First-principles data

Calculations on MgIn$_{2}$ZrN$_{4}$ (Pmm2) with PET-OMAD-S (machine-learned potential) yield a lowest ω$_{opt}$(Γ) (< 0 if imaginary) of 72.84 cm⁻¹.

With rev-vdW-DF2, we obtain for Ag$_{2}$TeCl$_{6}$ (R-3) (+0.5% biaxial strain parallel to (11-20)) a volume per atom of 25.5 Å^3/atom.

With B1WC, we obtain for silver dithionate (P2$_{1}$/m) a theoretical minimum direct energy gap of 2.689 eV.

With HSE06+D3, we obtain for beta-gallium monoselenide (P6$_{3}$/mmc) (uniaxial strain ε = -2% along [11-20]) a cell parameter a of 3.755 Å, a lattice parameter c of 16.48 Å, a theoretical density of 4.970 g/cm³, a mean nearest-neighbour distance of 2.445 Å, a min. Se–1NN distance of 2.445 Å and a longest Se–neighbour distance in the first coordination sphere of 2.459 Å. Experimentally, unstrained GaSe (hexagonal, P63/mmc) has a = 3.755, c = 15.94 Å and a density of 5.03 g/cm³.

Calculations on Zr$_{3}$CN$_{2}$ (P6$_{3}$/mmc) with PET-OMat-S (machine-learned potential) yield a Voigt–Reuss–Hill shear modulus of 140.7 GPa, an isotropic Young's modulus in the Voigt–Reuss–Hill (VRH) scheme of 349.3 GPa, an energy difference ΔE with respect to the P-6m2 ordered configuration of -13.78 meV/atom, a ν (Hill average) of 0.242, a longitudinal sound velocity v$_{l}$ (polycrystalline) of 7.702 km/s and a polycrystalline shear wave velocity of 4.495 km/s.

With BEEF-vdW, we obtain for Zr2NiS4 (Cm) (-4.5% uniaxial strain along [010]) a strain energy of 18.32 meV/atom and a uniaxial stress σ (positive in tension) of -6.649 GPa.

Calculations on AgNa$_{2}$Cl$_{3}$ (P-3m1) with DFT (PBEsol) (remark: without LO-TO splitting) yield a highest phonon wavenumber at q = 0 (without LO–TO splitting) of 233 cm⁻¹.

Calculations on HgP$_{2}$ (P6$_{3}$/mmc) ((0001)-plane biaxial strain: +3%, cell clamped out of plane) with v2-sregTM yield a theoretical band-gap energy of 0.30 eV.